Simulation summary

PPdTi, (001) slab, thickness ≈ 11 Å, indices referred to the ordered cell, Zr substituted for the outermost Ti by DFT-r2SCAN -> computed band gap 0.0 eV
Ge4NiPd2 (R-3m, rhombohedral) by DFT-PBEsol -> formation energy -0.3 eV per atom
NdCo2B2 (I4/mmm) by PBEsol+DMFT -> largest lasting moment of a d shell in the paramagnet 0.029 μB, largest instantaneous moment of a d shell 1.411 μB, mass enhancement of the quasiparticles 1.146
Mn5Fe2 (C2/c), (001) surface, 9.4 Å film by DFT-PBEsol (remark: doubtful) -> mean distance to the nearest neighbour 2.356 Å, distance between the film's outermost nuclei 8.807 Å, shortest distance between two atoms 2.330 Å
Co5CuPt6, (010) slab, ~11 Å thick ({110} of the parent tetragonal lattice), outermost Co replaced by Ni by DFT-HSE06 -> computed band gap 0.0 eV
Ca2PtSi (P21/m, monoclinic) by DFT-r2SCAN -> bulk modulus 56 GPa
Bi4Sb2SeTe8, Si substituting for Sb in a sheet, sublattice concentration 1/4 by MVS -> work function 5.1 eV
Mo4Nb3Ta (Pmmm, orthorhombic), neutral Nb vacancy (site 1 of 2), 32-site supercell by DFT-r2SCAN -> density of states within about 0.4 eV of the Fermi level 0.769 states/eV per atom
Ir2CoAl4 (R-3m) by r2SCAN+rVV10 -> density of states within about 0.4 eV of the Fermi level 0.497 states/eV per atom
TeS2 (tellurium disulfide) (C2, monoclinic), 2D slab, 1 layer thick by rev-vdW-DF2 (remark: doubtful: it relaxed to a cell whose proportions differ from the given one's by over 8%) -> ionization potential 5.9 eV
Hf2S10SnTi2, 2D slab by DFT-r2SCAN -> electron affinity 5.7 eV
CdSbTl (Pnma, orthorhombic), (010) surface plane, slab thickness = 9.9 Å by DFT-HSE06 -> computed band gap 0.8 eV
AsGa5In2P6 (P1, triclinic), Pb substituting for In (next to 2 As and 2 P), sublattice concentration 1/4 by DFT-HSE06 -> computed widest gap near the Fermi level 0.971 eV, computed gap between filled and empty levels 0.000 eV
BiC2Sc4 (R-3m, rhombohedral), W substituting for Sc (site 2 of 2), x_W = 25% by vdW-DF-C09 -> density of states within about 0.4 eV of the Fermi level 0.616 states/eV per atom
F6Fr3Lu (I4/m, tetragonal), neutral Lu interstitial, 30-site supercell by DFT-HSE06 -> computed widest gap near the Fermi level 5.652 eV, computed gap between filled and empty levels 0.000 eV
Cu3SbTe4 (I-42m, tetragonal), Zn substituting for Cu (site 2 of 2), sublattice concentration 1/12 by DFT-r2SCAN -> substitution energy -0.5 eV
YNbN2 (Pnma), (100) surface, 11.2 Å film by DFT-r2SCAN -> density of states within about 0.2 eV of the Fermi level 0.336 states/eV per atom
CaY2Te3 (P-3m1) by PBEsol+SOC -> density of states within about 0.4 eV of the Fermi level 0.409 states/eV per atom
BaSrNiSbO6 (F-43m) by DFT (LDA) -> density of states within about 0.4 eV of the Fermi level 0.270 states/eV per atom
Co3La8Pd (R-3m, rhombohedral) by DFT-PBEsol -> density 6.806 g/cm³, mean distance to the nearest neighbour 2.743 Å, lattice constant a 8.278 Å, lattice constant c 17.20 Å, mean distance from Pd to its 6 nearest neighbours 2.901 Å, mean distance from Co to its 6 nearest neighbours 2.746 Å
Ti3MoC3 (Cmcm) by r2SCAN+SOC -> density of states within about 0.4 eV of the Fermi level 0.331 states/eV per atom
CoCu4Pt5 (P4/mmm, tetragonal), (101) surface plane, slab thickness = 10.8 Å by DFT-PBEsol (remark: doubtful: the cells may differ in a second way, such as a distortion that only some of them made, so their differences needn't come from the stated change) -> surface energy 2.2 J/m²
K2CoV2O7 (P-421m), neutral O vacancy (next to 1 Co and 1 V), 24-atom cell by DFT-PBEsol -> net spin moment of the cell 4 μB, largest spin moment on one atom 2.240 μB
Ni3O8Zn2 (C2/m, monoclinic), S substituting for O (next to 3 Ni), x_S = 6.25% by DFT-PBEsol -> net spin moment of the cell 1.999 μB, largest spin moment on one atom 0.422 μB
BaCl2O8 (Fddd, orthorhombic), neutral O vacancy (2-fold site), 44-site supercell by r2SCAN+D3(BJ) -> computed widest gap near the Fermi level 6.222 eV, computed gap between filled and empty levels 6.222 eV
MAX-phase CGaV2, (10-10) surface plane, slab thickness = 10.0 Å by DFT-HSE06 -> work function 3.8 eV
half-Heusler CuMgSb (F-43m, cubic), neutral Sb interstitial, vs. pure elements, 24 atoms/cell by DFT (LDA) (remark: doubtful: it includes the strain energy of another functional's geometry) -> formation energy 4.1 eV
AlNTi (I-4m2, tetragonal) by DFT-HSE06 (remark: doubtful: the average over energy may be far from the value at the Fermi level itself, and can even change the other way) -> density of states within about 0.4 eV of the Fermi level 0.397 states/eV per atom
CoCuTi2 (Fm-3m, cubic), Ni substituting for Cu, sublattice concentration 1/8 by DFT-HSE06 -> substitution energy -0.6 eV
Ca2IN2 (C2/c, monoclinic) by PET-OMat-S (machine-learned potential) -> lowest optical phonon at the zone centre (negative if imaginary) 64.98 cm⁻¹
NbRu6Ta2Ti3 (P4mm, tetragonal), Mo substituting for Ta (site 2 of 2), sublattice concentration 1/4 by SCAN (remark: doubtful: it includes the strain energy of another functional's geometry) -> substitution energy 1.4 eV
Br6Mg2Ni (C2/m, monoclinic) by r2SCAN+rVV10 -> volume 25 Å³ per atom